DFT results

## amorphous SiN0.923 (mass density 2.501 g cm⁻³)
DFT (r2SCAN) results
remark: a learned potential made the glass
εs: 8.85

## amorphous SiCOH (atomic ratio Si:C:O:H = 58:19:7:16, mass density 2.457 g cm⁻³)
DFT (r2SCAN) results
remark: a learned potential made the glass
εs: 12.5

## amorphous Ti–Mg–O (23.7 at.% Ti, 14.5 at.% Mg and 61.8 at.% O)
DFT (r2SCAN) results
remark: a learned potential made the glass
εs: 22.1

## amorphous Si–Ge–Mg–O (24.3 at.% Si, 7.2 at.% Ge, 2.7 at.% Mg and 65.8 at.% O)
DFT (r2SCAN) results
remark: a learned potential made the glass
εs: 4.64